Calculated properties

Crystal  Case  Functional  Remark  Mean E_onset at the O K edge (6 sites bonded to 2 In + 1 Ga, threshold 0.25 Mb, broadening 1 eV, calibrated to expt. ZnO peak) [eV]  Mean E_onset at the O K edge (4 sites bonded to 2 In + 1 Zn, threshold 0.25 Mb, broadening 1 eV, calibrated to expt. ZnO peak) [eV]  3-site average of the K-shell photoabsorption threshold Eth of O in 3-fold In coordination (0.25 Mb crossing, 1 eV smearing, calibrated to the experimental ZnO peak position) [eV]  Mean E_onset at the O K edge (8 sites bonded to 1 In + 1 Ga, threshold 0.25 Mb, broadening 1 eV, calibrated to expt. ZnO peak) [eV]  ⟨E_onset⟩ of the O K edge (mean of 8 sites coordinated to 1 In + 1 Ga + 1 Zn, σ_abs = 0.25 Mb, broadening 1 eV, aligned to exp. ZnO peak) [eV]  Mean E_onset at the O K edge (4 sites bonded to 1 In + 1 Zn, threshold 0.25 Mb, broadening 1 eV, calibrated to expt. ZnO peak) [eV]
amorphous InGaZnO4  hydroxyl's O at interstitial H (charge +1)  r2SCAN with half a core hole  such values missed their lab check; a learned potential made the glass; some sites aren't minima in HSE06; some sites include a lasting rearrangement of the glass  533.60  533.52  533.54  533.43  533.68  532.93